{"formula": "α-Mg2C3", "case": "(001)-plane biaxial strain: -3.6%, cell clamped out of plane", "xc": "r²SCAN", "lowest zone-center optical phonon frequency (negative if imaginary) [cm^-1]": 97.53, "average electronic part of the relative permittivity": 5.208, "long-wavelength refractive index n∞ averaged over polarisation directions": 2.282}
{"formula": "CaLaNiCu", "sg": "Amm2", "case": "ε_[001] = -3%, uniaxial", "xc": "PET-OMAD-S (machine-learned potential)", "remark": "doubtful: it relaxed to a cell whose proportions differ from the given one's by over 8%", "lowest zone-center optical phonon frequency (negative if imaginary) [cm^-1]": 112.6}
{"formula": "NiAg2Si", "sg": "I4/mmm", "xc": "GGA-PBEsol", "lowest zone-center optical phonon frequency (negative if imaginary) [cm^-1]": -33.24}
{"formula": "ordered MgS0.2Te0.8", "sg": "R3m", "xc": "GGA-PBEsol", "lowest zone-center optical phonon frequency (negative if imaginary) [cm^-1]": 25.24}
{"formula": "Cl", "sg": "P21/c", "case": "P = 3 GPa", "xc": "LDA", "lowest zone-center optical phonon frequency (negative if imaginary) [cm^-1]": 81.63}
{"formula": "VO2", "sg": "P63mc", "xc": "rVV10", "lowest zone-center optical phonon frequency (negative if imaginary) [cm^-1]": -206.5}
{"formula": "NaSc2BiO6", "sg": "R3", "xc": "r2SCAN+D3(BJ)-ATM", "lowest zone-center optical phonon frequency (negative if imaginary) [cm^-1]": 151.3, "average electronic part of the relative permittivity": 4.454, "long-wavelength refractive index n∞ averaged over polarisation directions": 2.111, "optical anisotropy Δn (ne − no)": -0.081}
{"formula": "CdAg2VS4", "sg": "I-4", "xc": "PET-OMat-S (machine-learned potential)", "lowest zone-center optical phonon frequency (negative if imaginary) [cm^-1]": 45.04}
{"formula": "alpha-Ti", "sg": "P63/mmc", "case": "-0.5% uniaxial strain along [11-20]", "xc": "MACE-MPA-0 (machine-learned potential)", "lowest zone-center optical phonon frequency (negative if imaginary) [cm^-1]": 110.3}
{"formula": "Sc2InN3", "sg": "Immm", "case": "P = 10 GPa", "xc": "PET-OMat-S (machine-learned potential)", "lowest zone-center optical phonon frequency (negative if imaginary) [cm^-1]": 153.7, "mean phonon thermal conductivity κph at a temperature of 300 K [W m-1 K-1]": 18.02, "average κL at room temperature (isotopically pure) [W m-1 K-1]": 18.04}
{"formula": "Zr3VCN", "sg": "Imm2", "case": "at the lattice parameters of Ti3VCN", "xc": "MACE-MPA-0 (machine-learned potential)", "lowest zone-center optical phonon frequency (negative if imaginary) [cm^-1]": 172.8}
{"formula": "Cs2AgAuTe2", "sg": "P-6m2", "case": "ε_[0001] = -0.5%, uniaxial", "xc": "BEEF-vdW", "lowest zone-center optical phonon frequency (negative if imaginary) [cm^-1]": 28.37}
{"formula": "MgGa2SiN4", "sg": "I-42m", "case": "under biaxial strain of -1.5% in the (001) plane", "xc": "GGA-PBEsol", "lowest zone-center optical phonon frequency (negative if imaginary) [cm^-1]": 207.4, "mean phonon thermal conductivity κph at a temperature of 300 K [W m-1 K-1]": 83.87, "lattice thermal conductivity κ⊥ (normal to c) at room temperature [W m-1 K-1]": 86.35, "c-axis component of the lattice thermal conductivity tensor at room temperature [W m-1 K-1]": 78.90, "average κL at room temperature (isotopically pure) [W m-1 K-1]": 89.57}
{"formula": "Ba2N2H", "sg": "C2/c", "case": "+1% biaxial strain in the (001) plane", "xc": "r²SCAN", "lowest zone-center optical phonon frequency (negative if imaginary) [cm^-1]": 59.35}
{"formula": "SrHSCl", "sg": "P63mc", "xc": "r²SCAN", "remark": "doubtful: it relaxed to a cell whose proportions differ from the given one's by over 8%", "lowest zone-center optical phonon frequency (negative if imaginary) [cm^-1]": 21.47}
{"formula": "CuO", "sg": "P3m1", "xc": "r²SCAN", "remark": "doubtful: a missing or small moment may come from starting with too little spin, or none", "lowest zone-center optical phonon frequency (negative if imaginary) [cm^-1]": 34.11}
{"formula": "CaMg6Sc", "sg": "P-6m2", "xc": "PET-OMat-S (machine-learned potential)", "lowest zone-center optical phonon frequency (negative if imaginary) [cm^-1]": 88.07}
{"formula": "AlScIrPt", "sg": "F-43m", "xc": "PET-MAD-S 1.6 (machine-learned potential)", "lowest zone-center optical phonon frequency (negative if imaginary) [cm^-1]": 99.70}
{"formula": "La4Pd3O8", "sg": "I4/mmm", "case": "under biaxial strain of +0.8% in the (001) plane", "xc": "GGA-PBEsol", "lowest zone-center optical phonon frequency (negative if imaginary) [cm^-1]": 10.17}
{"formula": "NbS2F2", "sg": "P-1", "case": "P = 2 GPa", "xc": "HSE06+D3(BJ)", "lowest zone-center optical phonon frequency (negative if imaginary) [cm^-1]": 129.1}
{"formula": "Nb2Ti3Ir", "sg": "R-3m", "xc": "r²SCAN", "lowest zone-center optical phonon frequency (negative if imaginary) [cm^-1]": 83.43}
{"formula": "Zr3C2", "sg": "P-3m1", "case": "-1.5% biaxial strain in the (11-20) plane", "xc": "GGA-PBEsol", "lowest zone-center optical phonon frequency (negative if imaginary) [cm^-1]": 127.4}
{"formula": "ordered Hg0.2Cd0.8S0.2Te0.8", "sg": "R3m", "xc": "Stillinger-Weber (force field)", "lowest zone-center optical phonon frequency (negative if imaginary) [cm^-1]": 28.99}
{"formula": "K4ZnSb2", "sg": "R-3m", "case": "under biaxial strain of +1% in the (10-10) plane", "xc": "GGA-PBEsol", "lowest zone-center optical phonon frequency (negative if imaginary) [cm^-1]": 26.12}
{"formula": "ordered Ge0.5Si2Sn0.5C2", "sg": "I-4", "xc": "vdW-DF2", "lowest zone-center optical phonon frequency (negative if imaginary) [cm^-1]": 170.0}
{"formula": "NiRhAl2", "sg": "P3m1", "xc": "GGA-PBEsol", "lowest zone-center optical phonon frequency (negative if imaginary) [cm^-1]": 91.37, "phonon-induced electrical resistivity in the c direction at room temperature [uOhm cm]": 30.79, "electron mean free path at room temperature [nm]": 6.520}
{"formula": "Ga5Al2SbAs6", "sg": "R3m", "xc": "r²SCAN", "lowest zone-center optical phonon frequency (negative if imaginary) [cm^-1]": 33.54}
{"formula": "YAuP", "sg": "P-6m2", "xc": "optPBE-vdW", "lowest zone-center optical phonon frequency (negative if imaginary) [cm^-1]": -48.34}
{"formula": "HfW2O8", "sg": "P-3m1", "case": "+1.6% biaxial strain in the (0001) plane, other dimensions held", "xc": "rVV10", "remark": "doubtful: it relaxed to a cell whose proportions differ from the given one's by over 8%", "lowest zone-center optical phonon frequency (negative if imaginary) [cm^-1]": 53.13}
{"formula": "AuZn2AlTe4", "sg": "I-42m", "case": "at the lattice parameters of AgZn2AlTe4", "xc": "rev-vdW-DF2", "remark": "doubtful: the pseudopotential, basis or grid may have caused an error", "lowest zone-center optical phonon frequency (negative if imaginary) [cm^-1]": -28.68}
{"formula": "ordered Cd0.6Hg0.4Se", "sg": "R3m", "case": "under biaxial strain of -1% in the (10-10) plane", "xc": "PET-OMat-S (machine-learned potential)", "lowest zone-center optical phonon frequency (negative if imaginary) [cm^-1]": 17.70}
{"formula": "KHI2", "sg": "I4/mcm", "xc": "GGA-PBEsol", "lowest zone-center optical phonon frequency (negative if imaginary) [cm^-1]": 26.21, "average electronic part of the relative permittivity": 3.662, "long-wavelength refractive index n∞ averaged over polarisation directions": 1.914, "optical anisotropy Δn (ne − no)": -0.307}